Computed values

crystal & space group & case & functional & remark & result & measured \\
\hline
chalcopyrite silver aluminium sulfide & I-42d, #122 & +3% shear strain between [110] and [001] & vdW-DF2 & - & hole effective mass (harmonic mean over directions) 1.401 m_0; strain energy per atom 1.620 meV per atom; shear component of the stress tensor 0.755 GPa & - \\
triclinic C6H8Al2O4 & P-1, #2 & -1% uniaxial strain along [001] & rMS-RPBEl & doubtful & hole effective mass (harmonic mean over directions) 1.274 m_0 & - \\
triclinic C17H15NO4 & P1, #1 & - & PBEsol+D3(BJ) & doubtful & hole effective mass (harmonic mean over directions) 5.958 m_0 & - \\
CdZrN2 & P3m1 & - & DFT-r2SCAN & - & hole effective mass (harmonic mean over directions) 0.453 m_0; Hill-averaged shear modulus GH 60.09 GPa; VRH-averaged elastic modulus E 161.7 GPa; elastic stiffness c11 315.0 GPa; elastic stiffness c12 117.6 GPa & - \\
ullmannite-type IrBiSe & - & -1.6% uniaxial strain along [111] & DFT-PBEsol & - & hole effective mass (harmonic mean over directions) 0.331 m_0; strain energy per atom 2.787 meV per atom; uniaxial stress σ (positive in tension) -2.624 GPa & - \\
cadmium silicon phosphide chalcopyrite & - & +1.5% biaxial strain in the (001) plane & DFT-PBEsol & - & hole effective mass (harmonic mean over directions) 0.255 m_0; strain energy per atom 2.772 meV per atom; average in-plane normal stress (+ tensile, − compressive) 1.447 GPa & unstrained CdSiP2 (chalcopyrite, I-42d): hole mass = 0.7 m_e \\
orthorhombic Ba3SrGe2O8 & Amm2, #38 & +3% shear strain between [100] and [010] & BEEF-vdW & doubtful & hole effective mass (harmonic mean over directions) 2.324 m_0 & - \\
rhombohedral SrPdF6 & R-3m, #166 & - & GLLB-SC & doubtful & hole effective mass (harmonic mean over directions) 3.844 m_0 & - \\